Simulation summary

At the transition-state theory on rev-vdW-DF2//r²SCAN+rVV10 (no better than guessing on published processes) level, the initial uptake of tetrakis(ethylmethylamido)hafnium with no inhibitor on bare Cu(111) versus α-cristobalite SiO2(101) with 4.9 Si-H per nm² (gas-phase precursor at a pressure of 10 Pa) (remark: this method missed its lab check on sticking probabilities; first steps on ideal surfaces, not a film's selectivity; the limits are for a further step that takes 1 s or no time; this approach missed its lab check on selectivity; uptake on Cu(111) may be too high) shows a lower-bound estimate of lg[R(Cu(111))/R(H-terminated cristobalite)], T = 150 °C of 11.8, a lower-bound estimate of lg[R(Cu(111))/R(H-terminated cristobalite)], T = 250 °C of 11.1, a lower-bound estimate of lg[R(Cu(111))/R(H-terminated cristobalite)], T = 350 °C of 9.8, an upper estimate of the decadic logarithm of the uptake-rate ratio of Cu(111) to H-terminated cristobalite SiO₂ at 150 °C of 18.0, an upper estimate of the decadic logarithm of the uptake-rate ratio of Cu(111) to H-terminated cristobalite SiO₂ at 250 °C of 16.1 and an upper estimate of the decadic logarithm of the uptake-rate ratio of Cu(111) to H-terminated cristobalite SiO₂ at 350 °C of 14.0.